First-principles data

hexagonal InGaO3 by r2SCAN -> thermal pressure coefficient along the a axis at 300 K 3.6 MPa/K, b-axis thermal pressure coefficient at 300 K 3.6 MPa/K, thermal pressure coefficient along the c axis at 300 K 2.5 MPa/K